Calculated properties

At the r²SCAN level, tetragonal Mg5Rh4Ir (space group No. 123) shows a density of states at the Fermi level with spin-orbit coupling of 0.56 per eV per atom and an E_coh (SOC) of 4.02 eV atom⁻¹. According to r²SCAN, orthorhombic Hf2Ir5Ga (space group No. 55) has a density of states at the Fermi level with spin-orbit coupling of 0.47 per eV per atom.